Relaxed structures from a DFT study of interstitial Au at the 90° Shockley partial in Si (Fd-3m)

They can include metastable forms and reference structures, such as a clean host or a free molecule. Learned potentials proposed many of the starting structures, and made any amorphous part.

The defect in the dipole's cell (AuSi576, charge -1), relaxed in r2SCAN:
577
Lattice="18.8602 -18.9094 0.0129 21.0645 18.9094 -0.0214 0 0 15.3992" pbc="T T T"
Si 19.65 -16.155 0.021
Si 21.836 -15.358 0.021
Si 15.096 -12.981 0.011
Si 21.738 -13.004 0.015
Si 17.311 -12.194 0.015
Si 23.919 -12.183 0.012
Si 10.555 -9.863 0.015
Si 17.27 -9.83 0.012
Si 23.88 -9.849 0.008
Si 19.491 -9.05 0.01
Si 19.512 -6.691 0.01
Si 28.284 -6.052 0.013
Si 8.258 -5.89 0.011
Si 15.068 -5.892 0.005
Si 21.736 -5.907 0.006
Si 28.295 -3.75 0.009
Si 34.768 -3.579 0.02
Si 8.183 -3.516 0.001
Si 15.162 -3.527 0.004
Si 21.832 -3.547 0.004
Si 3.68 -2.764 0.023
Si 17.433 -2.753 0.004
Si 17.73 -0.403 0.012
Si 1.098 0.393 0.035
Si 19.968 0.398 -0.005
Si 27.056 2.646 -0.009
Si 20.263 2.747 0.007
Si 34.049 2.73 0.016
Si 7.348 2.787 0.003
Si 13.748 2.896 0.018
Si 29.388 3.417 0.035
Si 22.519 3.533 0.008
Si 15.955 3.612 0.008
Si 36.257 3.563 -0.011
Si 29.383 5.813 0.019
Si 16.017 5.949 0.011
Si 22.625 5.893 0.005
Si 31.632 6.65 0.006
Si 18.227 6.718 0.005
Si 24.875 6.657 0.01
Si 24.898 9.028 0.005
Si 11.642 9.068 -0.007
Si 18.244 9.066 0.009
Si 27.134 9.813 0.014
Si 13.839 9.859 0.029
Si 20.455 9.85 0.002
Si 20.417 12.206 0.002
Si 27.103 12.191 0.003
Si 15.998 12.985 0.008
Si 22.629 12.989 -0.001
Si 22.535 15.349 -0.002
Si 18.093 16.138 -0.001
Si 30.431 -2.883 0.11
Si 29.805 -0.633 0.099
Si 3.36 -0.403 0.085
Si 7.635 0.424 0.074
Si 13.803 12.201 0.062
Si 13.346 0.615 0.264
Si 31.651 0.66 0.995
Si 11.135 0.617 1.257
Si 11.715 -3.427 1.808
Si 27.546 -0.625 1.83
Si 33.521 -0.433 1.846
Si 10.583 2.868 1.762
Si 16.339 -16.137 1.939
Si 18.538 -15.346 1.947
Si 18.43 -12.99 1.941
Si 25.031 -12.963 1.925
Si 13.962 -12.192 1.939
Si 20.634 -12.207 1.939
Si 20.589 -9.854 1.935
Si 13.925 -9.82 1.93
Si 27.189 -9.818 1.908
Si 22.792 -9.066 1.935
Si 29.41 -9.09 1.933
Si 9.434 -9.048 1.944
Si 16.156 -9.035 1.94
Si 29.397 -6.77 1.94
Si 16.174 -6.667 1.942
Si 22.801 -6.723 1.933
Si 9.434 -6.643 1.932
Si 25.008 -5.961 1.925
Si 18.416 -5.897 1.938
Si 11.684 -5.826 1.871
Si 25.062 -3.624 1.923
Si 18.511 -3.536 1.941
Si 27.27 -2.929 1.929
Si 20.758 -2.751 1.931
Si 33.675 -2.784 1.944
Si 14.051 -2.701 1.909
Si 21.023 -0.398 1.922
Si 23.286 0.382 1.877
Si 37.736 0.412 1.922
Si 23.627 2.727 1.922
Si 30.662 2.662 1.915
Si 4.085 2.757 1.937
Si 16.969 2.76 1.937
Si 19.196 3.549 1.933
Si 25.933 3.456 1.921
Si 32.881 3.537 1.939
Si 6.236 3.605 1.908
Si 12.716 3.732 1.922
Si 26.004 5.838 1.923
Si 19.3 5.905 1.93
Si 32.805 5.903 1.935
Si 12.739 6.039 1.931
Si 21.527 6.693 1.928
Si 8.349 6.768 1.865
Si 14.95 6.753 1.934
Si 28.274 9.007 1.937
Si 14.947 9.083 1.942
Si 21.556 9.053 1.928
Si 23.784 9.835 1.926
Si 17.147 9.863 1.931
Si 17.105 12.208 1.932
Si 23.755 12.202 1.926
Si 19.302 12.995 1.928
Si 25.979 12.999 1.927
Si 19.205 15.346 1.924
Si 21.395 16.142 1.921
Si 21.099 18.504 1.933
Si 31.564 -5.905 2.005
Si 4.833 -3.543 1.952
Si 7.056 -2.711 1.959
Si 14.525 -0.373 2.009
Si 4.49 0.41 2.006
Si 16.741 0.405 1.961
Si 28.269 6.601 1.956
Si 31.489 -3.548 2.078
Si 6.8 -0.344 2.11
Au 29.779 0.14 2.458
Si 11.233 -0.343 3.463
Si 9.474 3.682 3.698
Si 26.087 -9.076 3.842
Si 12.781 -9.03 3.848
Si 12.79 -6.632 3.827
Si 10.655 -2.65 3.755
Si 24.295 -0.423 3.816
Si 36.669 -0.391 3.845
Si 26.541 0.284 3.753
Si 34.424 0.423 3.816
Si 27.034 2.618 3.848
Si 13.689 2.784 3.827
Si 22.528 3.533 3.843
Si 22.634 5.897 3.847
Si 9.456 6.007 3.766
Si 24.887 6.665 3.839
Si 24.915 9.044 3.844
Si 27.155 9.845 3.849
Si 27.146 12.24 3.846
Si 22.619 12.98 3.849
Si 22.517 15.337 3.846
Si 18.096 16.155 3.847
Si 19.659 -16.147 3.874
Si 21.843 -15.346 3.874
Si 15.097 -12.984 3.865
Si 21.741 -12.996 3.865
Si 17.314 -12.199 3.869
Si 23.932 -12.2 3.86
Si 10.549 -9.872 3.867
Si 23.889 -9.858 3.857
Si 17.272 -9.837 3.863
Si 19.492 -9.057 3.862
Si 26.082 -6.75 3.852
Si 19.514 -6.699 3.86
Si 28.297 -6.042 3.861
Si 15.051 -5.868 3.866
Si 21.734 -5.912 3.859
Si 8.32 -5.81 3.865
Si 28.294 -3.737 3.873
Si 21.828 -3.556 3.855
Si 34.784 -3.57 3.865
Si 15.12 -3.491 3.871
Si 8.307 -3.395 3.856
Si 3.654 -2.772 3.868
Si 24.05 -2.776 3.85
Si 17.411 -2.74 3.868
Si 3.345 -0.41 3.875
Si 17.708 -0.39 3.925
Si 1.117 0.403 3.857
Si 13.429 0.426 3.901
Si 19.974 0.398 3.876
Si 20.272 2.748 3.856
Si 34.05 2.769 3.863
Si 7.302 2.889 3.859
Si 29.407 3.276 3.888
Si 15.904 3.561 3.856
Si 36.265 3.564 3.851
Si 29.395 5.73 3.874
Si 15.994 5.914 3.856
Si 31.622 6.637 3.857
Si 18.21 6.696 3.852
Si 11.648 6.773 3.853
Si 18.233 9.048 3.85
Si 11.641 9.092 3.861
Si 20.445 9.838 3.852
Si 13.847 9.851 3.865
Si 13.817 12.183 3.883
Si 20.409 12.195 3.851
Si 16.003 12.99 3.857
Si 30.408 -2.816 4.06
Si 7.709 0.598 4.127
Si 29.803 -0.603 4.711
Si 9.912 0.606 5.127
Si 27.612 -0.646 5.603
Si 10.453 2.85 5.629
Si 11.704 -3.437 5.74
Si 33.427 -0.421 5.742
Si 25.904 3.483 5.746
Si 8.361 6.745 5.716
Si 16.334 -16.144 5.804
Si 18.535 -15.352 5.804
Si 18.43 -12.994 5.797
Si 25.029 -12.949 5.798
Si 13.953 -12.201 5.788
Si 20.634 -12.209 5.794
Si 20.589 -9.855 5.79
Si 13.919 -9.827 5.774
Si 27.195 -9.832 5.761
Si 9.429 -9.053 5.79
Si 22.794 -9.068 5.783
Si 29.4 -9.068 5.795
Si 16.153 -9.045 5.785
Si 9.43 -6.652 5.787
Si 16.175 -6.679 5.781
Si 22.803 -6.725 5.784
Si 29.394 -6.747 5.803
Si 25.01 -5.961 5.779
Si 31.597 -5.995 5.839
Si 18.417 -5.904 5.784
Si 11.676 -5.834 5.764
Si 4.816 -3.56 5.783
Si 25.051 -3.631 5.785
Si 18.518 -3.546 5.781
Si 27.252 -2.928 5.786
Si 20.765 -2.754 5.781
Si 33.694 -2.784 5.79
Si 7.025 -2.715 5.773
Si 14.01 -2.694 5.819
Si 21.051 -0.403 5.786
Si 4.325 0.402 5.829
Si 16.579 0.412 5.848
Si 23.29 0.39 5.76
Si 37.766 0.41 5.758
Si 23.613 2.737 5.769
Si 4.088 2.767 5.787
Si 16.954 2.755 5.785
Si 19.19 3.543 5.777
Si 32.875 3.522 5.801
Si 6.244 3.625 5.803
Si 12.665 3.585 5.755
Si 12.709 5.93 5.762
Si 19.297 5.903 5.777
Si 25.991 5.856 5.762
Si 32.795 5.89 5.781
Si 28.255 6.616 5.768
Si 14.916 6.712 5.778
Si 21.528 6.684 5.772
Si 21.555 9.046 5.774
Si 28.267 9.014 5.769
Si 14.931 9.055 5.787
Si 17.139 9.834 5.774
Si 23.784 9.822 5.771
Si 17.108 12.178 5.769
Si 23.749 12.189 5.77
Si 19.301 12.989 5.774
Si 25.97 12.984 5.769
Si 19.207 15.345 5.77
Si 21.401 16.142 5.774
Si 21.148 18.511 5.774
Si 31.565 -3.674 5.885
Si 6.532 -0.379 5.887
Si 14.259 -0.333 5.948
Si 30.662 2.66 5.87
Si 31.247 0.367 6.215
Si 9.817 -0.376 7.31
Si 10.403 -2.685 7.598
Si 26.699 0.32 7.568
Si 34.515 0.364 7.647
Si 9.472 3.674 7.588
Si 9.447 5.996 7.642
Si 19.661 -16.151 7.729
Si 21.846 -15.35 7.726
Si 15.08 -12.996 7.719
Si 21.749 -12.993 7.718
Si 17.301 -12.202 7.721
Si 23.932 -12.164 7.715
Si 10.548 -9.869 7.718
Si 17.263 -9.837 7.715
Si 23.901 -9.823 7.71
Si 12.784 -9.054 7.699
Si 19.487 -9.054 7.713
Si 26.108 -9.042 7.687
Si 12.809 -6.668 7.676
Si 19.511 -6.693 7.713
Si 26.123 -6.703 7.701
Si 8.256 -5.89 7.71
Si 15.063 -5.896 7.707
Si 21.736 -5.906 7.71
Si 28.338 -5.938 7.724
Si 28.378 -3.595 7.73
Si 34.8 -3.623 7.693
Si 8.181 -3.517 7.7
Si 15.159 -3.529 7.705
Si 21.831 -3.546 7.712
Si 3.678 -2.766 7.725
Si 17.43 -2.753 7.706
Si 24.061 -2.76 7.705
Si 17.732 -0.403 7.713
Si 24.399 -0.414 7.652
Si 36.732 -0.407 7.681
Si 19.972 0.399 7.695
Si 20.264 2.748 7.703
Si 27.021 2.676 7.662
Si 34.029 2.706 7.725
Si 7.349 2.786 7.702
Si 13.749 2.894 7.716
Si 29.338 3.423 7.711
Si 22.521 3.532 7.697
Si 36.239 3.549 7.713
Si 15.955 3.615 7.706
Si 29.364 5.817 7.704
Si 22.626 5.892 7.698
Si 16.016 5.953 7.705
Si 31.612 6.64 7.701
Si 11.651 6.739 7.683
Si 18.227 6.72 7.702
Si 24.878 6.652 7.693
Si 24.898 9.024 7.697
Si 11.645 9.061 7.691
Si 18.243 9.068 7.704
Si 13.849 9.828 7.722
Si 20.455 9.848 7.7
Si 27.134 9.807 7.698
Si 20.416 12.204 7.701
Si 27.103 12.187 7.695
Si 16.014 12.951 7.694
Si 22.629 12.986 7.699
Si 22.532 15.345 7.7
Si 18.101 16.136 7.697
Si 30.593 -2.848 7.845
Si 3.369 -0.404 7.796
Si 1.112 0.396 7.757
Si 7.636 0.423 7.774
Si 13.823 12.159 7.751
Si 13.345 0.614 7.961
Si 31.164 -0.611 8.367
Si 11.135 0.615 8.955
Si 33.343 -0.602 9.42
Si 11.714 -3.426 9.507
Si 10.584 2.866 9.461
Si 16.336 -16.148 9.649
Si 18.537 -15.348 9.649
Si 18.431 -12.991 9.642
Si 25.033 -12.963 9.624
Si 13.901 -12.257 9.64
Si 20.637 -12.2 9.639
Si 13.893 -9.865 9.631
Si 20.599 -9.844 9.634
Si 27.188 -9.824 9.607
Si 16.131 -9.064 9.64
Si 29.405 -9.1 9.626
Si 9.43 -9.045 9.643
Si 22.805 -9.045 9.635
Si 29.396 -6.781 9.634
Si 16.16 -6.687 9.642
Si 22.827 -6.696 9.632
Si 9.432 -6.642 9.631
Si 18.404 -5.908 9.638
Si 25.041 -5.914 9.624
Si 11.682 -5.825 9.57
Si 25.124 -3.562 9.625
Si 18.503 -3.543 9.642
Si 33.74 -2.897 9.642
Si 20.751 -2.752 9.633
Si 14.049 -2.7 9.608
Si 21.026 -0.4 9.622
Si 27.583 -0.439 9.581
Si 23.296 0.386 9.582
Si 37.709 0.398 9.637
Si 23.62 2.733 9.619
Si 4.093 2.755 9.637
Si 16.969 2.764 9.636
Si 32.738 3.379 9.635
Si 25.918 3.474 9.616
Si 6.24 3.604 9.607
Si 19.199 3.551 9.632
Si 12.718 3.728 9.62
Si 32.725 5.796 9.623
Si 19.3 5.908 9.629
Si 25.993 5.852 9.62
Si 12.741 6.034 9.628
Si 28.252 6.626 9.642
Si 14.953 6.746 9.635
Si 21.53 6.691 9.625
Si 8.349 6.764 9.563
Si 28.266 9.022 9.629
Si 14.952 9.074 9.647
Si 21.556 9.051 9.627
Si 23.786 9.829 9.624
Si 17.15 9.857 9.633
Si 17.107 12.201 9.637
Si 23.755 12.196 9.625
Si 19.303 12.99 9.629
Si 25.98 12.992 9.624
Si 19.2 15.341 9.627
Si 21.391 16.138 9.624
Si 21.085 18.498 9.639
Si 31.588 -6.015 9.713
Si 4.833 -3.549 9.65
Si 27.342 -2.795 9.65
Si 7.055 -2.713 9.658
Si 14.524 -0.372 9.707
Si 4.501 0.409 9.709
Si 16.738 0.408 9.658
Si 30.381 2.647 9.698
Si 31.566 -3.694 9.772
Si 6.807 -0.346 9.812
Si 29.789 0.344 9.947
Si 11.234 -0.342 11.162
Si 34.243 0.333 11.45
Si 9.476 3.678 11.397
Si 26.089 -9.072 11.538
Si 12.775 -9.032 11.547
Si 26.086 -6.744 11.548
Si 12.788 -6.633 11.525
Si 21.834 -3.552 11.55
Si 24.059 -2.763 11.545
Si 10.654 -2.649 11.454
Si 24.297 -0.409 11.532
Si 36.563 -0.415 11.513
Si 26.534 0.332 11.511
Si 1.122 0.4 11.549
Si 33.994 2.703 11.538
Si 13.69 2.785 11.528
Si 22.531 3.535 11.549
Si 36.22 3.529 11.538
Si 22.633 5.899 11.549
Si 9.456 6.002 11.464
Si 24.886 6.665 11.549
Si 11.649 6.764 11.549
Si 24.914 9.044 11.548
Si 27.145 12.24 11.547
Si 22.619 12.975 11.549
Si 22.516 15.333 11.547
Si 19.667 -16.149 11.569
Si 21.849 -15.345 11.57
Si 15.072 -13.013 11.559
Si 21.744 -12.995 11.562
Si 17.294 -12.215 11.562
Si 23.934 -12.197 11.557
Si 10.548 -9.875 11.562
Si 17.263 -9.85 11.559
Si 23.892 -9.855 11.555
Si 19.486 -9.062 11.558
Si 19.513 -6.702 11.555
Si 28.3 -6.038 11.551
Si 15.047 -5.87 11.564
Si 21.735 -5.907 11.554
Si 8.319 -5.809 11.565
Si 28.316 -3.728 11.559
Si 34.792 -3.6 11.606
Si 15.117 -3.492 11.57
Si 8.307 -3.395 11.556
Si 3.654 -2.777 11.567
Si 17.406 -2.74 11.566
Si 3.349 -0.414 11.57
Si 17.703 -0.389 11.62
Si 13.429 0.428 11.6
Si 19.968 0.4 11.57
Si 26.99 2.672 11.575
Si 20.273 2.75 11.556
Si 7.305 2.886 11.559
Si 29.318 3.432 11.64
Si 15.905 3.562 11.558
Si 29.356 5.824 11.595
Si 15.995 5.915 11.562
Si 31.612 6.631 11.555
Si 18.211 6.697 11.556
Si 11.642 9.081 11.553
Si 18.232 9.05 11.558
Si 13.853 9.825 11.579
Si 20.446 9.835 11.554
Si 27.153 9.847 11.552
Si 13.826 12.149 11.613
Si 20.408 12.192 11.553
Si 16.006 12.967 11.574
Si 18.092 16.145 11.554
Si 30.448 -2.846 11.679
Si 7.714 0.597 11.828
Si 29.909 -0.578 12.126
Si 9.915 0.607 12.829
Si 27.74 -0.614 13.291
Si 10.454 2.851 13.331
Si 11.704 -3.435 13.439
Si 37.732 0.401 13.406
Si 8.36 6.739 13.412
Si 21.126 18.507 13.445
Si 16.329 -16.149 13.481
Si 18.531 -15.356 13.488
Si 18.426 -12.997 13.488
Si 25.027 -12.953 13.495
Si 13.949 -12.205 13.483
Si 20.631 -12.209 13.487
Si 20.589 -9.854 13.484
Si 13.917 -9.83 13.469
Si 27.191 -9.84 13.456
Si 9.431 -9.05 13.489
Si 22.794 -9.064 13.478
Si 29.401 -9.084 13.484
Si 16.151 -9.047 13.481
Si 29.386 -6.769 13.489
Si 9.432 -6.65 13.486
Si 16.175 -6.68 13.477
Si 22.807 -6.716 13.478
Si 31.577 -5.976 13.539
Si 18.417 -5.905 13.479
Si 25.015 -5.946 13.471
Si 11.677 -5.831 13.463
Si 4.818 -3.561 13.483
Si 25.074 -3.606 13.473
Si 18.518 -3.547 13.476
Si 27.287 -2.906 13.471
Si 20.764 -2.753 13.475
Si 33.661 -2.775 13.508
Si 7.026 -2.716 13.473
Si 14.01 -2.693 13.518
Si 21.038 -0.402 13.48
Si 33.376 -0.415 13.499
Si 4.327 0.4 13.524
Si 16.579 0.412 13.547
Si 23.269 0.395 13.461
Si 23.611 2.74 13.483
Si 30.623 2.711 13.536
Si 4.088 2.765 13.484
Si 16.955 2.754 13.486
Si 19.192 3.542 13.478
Si 25.901 3.492 13.497
Si 32.865 3.508 13.491
Si 6.243 3.622 13.501
Si 12.665 3.587 13.456
Si 12.709 5.932 13.464
Si 19.297 5.902 13.479
Si 25.988 5.866 13.484
Si 32.793 5.88 13.476
Si 28.243 6.65 13.506
Si 14.917 6.71 13.488
Si 21.529 6.685 13.476
Si 21.556 9.046 13.477
Si 28.262 9.036 13.484
Si 14.93 9.053 13.506
Si 17.138 9.836 13.486
Si 23.785 9.822 13.475
Si 17.104 12.183 13.491
Si 23.75 12.189 13.472
Si 19.299 12.988 13.477
Si 25.971 12.983 13.472
Si 19.206 15.343 13.477
Si 21.399 16.141 13.473
Si 31.519 -3.648 13.579
Si 6.534 -0.38 13.585
Si 14.259 -0.332 13.647
Si 31.161 0.416 13.854
Si 9.817 -0.376 15.012
Si 10.405 -2.685 15.298
Si 24.384 -0.408 15.341
Si 26.695 0.284 15.255
Si 34.578 0.395 15.344
Si 9.471 3.676 15.289
Si 9.447 5.999 15.342
Si 26.082 -9.082 15.382
Si 12.791 -9.046 15.396
Si 26.073 -6.758 15.395
Si 12.813 -6.663 15.373
Si 24.058 -2.758 15.395
Si 36.771 -0.408 15.359
Si 11.65 6.745 15.383
